Computed values

- trigonal HfH2S [No. 164], temperature: 300: r2SCAN+rVV10 largest principal value of the r2SCAN BTE lattice thermal conductivity tensor at 300 K 17.20 W/(m·K), lattice contribution to the thermal conductivity at 300 K (directional average, single isotope per element, r2SCAN + BTE) 13.13 W/(m·K), 4-phonon to total scattering rate ratio for heat-carrying modes (phonon BTE, r2SCAN, 300 K) 8.6 %, phonon mean-free-path at a normalised accumulated thermal conductivity of 0.5 at 300 K (Peierls–Boltzmann equation, r²SCAN) 45.4 nm, κ_ph,a (300 K, r2SCAN BTE) 17.20 W/(m·K), κ_lat,b (300 K, BTE, r2SCAN) 17.20 W/(m·K)
- Al2Si4O10(O2) [P-1]: r2SCAN+rVV10 largest principal value of the r2SCAN BTE lattice thermal conductivity tensor at 300 K 30.81 W/(m·K), increase in lattice thermal conductivity on isotopic purification at 300 K (dispersion-corrected r2SCAN) 0.32 %
- tetragonal ordered Cd0.5Zn0.5SiAs2 [No. 82]: r2SCAN+rVV10 largest principal value of the r2SCAN BTE lattice thermal conductivity tensor at 300 K 11.87 W/(m·K)
- orthorhombic Ra2Y2O5 [No. 55]: r2SCAN largest principal value of the r2SCAN BTE lattice thermal conductivity tensor at 300 K 2.40 W/(m·K)